compound; symmetry; method; formation energy [eV/atom]
zirconium antimonide ZrSb; Cmcm; r2SCAN; -0.81
hafnium niobium aluminum carbide Hf3NbAl2C2; P3m1; PBEsol; -0.69
stannite Cu2HgGeS4; I-42m; r2SCAN; -0.38
Er2GaS; Cmcm; r2SCAN+rVV10; -1.55
terbium gallium telluride Tb3GaTe2; Immm; r2SCAN; -1.34
PbY2Si2Se8; Cc; r2SCAN+rVV10; -1.18
intermetallic YSc2Pd3; P4/mmm; r2SCAN; -0.90
cadmium indium oxide Cd2In2O5; R3m; r2SCAN; -1.50